Simulation summary

silver (Ag) [No. 225], S_Ag at the unstable stacking fault along the 1/6[112̄] slip path on (111) by PBEsol on r2SCAN geometries (remark: not checked against measurements) -> ΔE_seg (site adjacent to the fault plane, nearest position, negative = segregation favored) -0.099 eV
silicon (Si) [No. 227], Ag occupying an interstitial site at a (111) extrinsic fault, q = +1 by PBEsol on rescaled r2SCAN geometries (VASP) (remark: not checked against measurements) -> minimum segregation energy over sites in or beside the fault (negative for attraction) -0.196 eV
iridium (Ir) [No. 225], Ir-site Rh at the (111) ISF by r2SCAN meta-GGA (remark: not checked against measurements) -> ΔE_seg (site adjacent to the fault plane, nearest position, negative = segregation favored) -0.052 eV
indium phosphide (InP) [No. 216], In-site Ge at the (111) ISF, q = +1 by r2SCAN (VASP) (remark: not checked against measurements; uncertain by about 0.005 eV from the potential step across the fault) -> dopant segregation energy at the site closest to the fault plane, taken from the side of the polar fault with the lower dopant energy, negative values meaning segregation is favored 0.033 eV, dopant segregation energy at the most favorable site near the fault, taken from the side of the polar fault with the lower dopant energy, negative values meaning segregation is favored -0.001 eV